Simulation summary

tetragonal ScBa2NbO6 in P4/mmm, +4.5% biaxial (001) strain at constant perpendicular cell length by B3LYP+D3(BJ)-ATM → computed E_gap 2.11 eV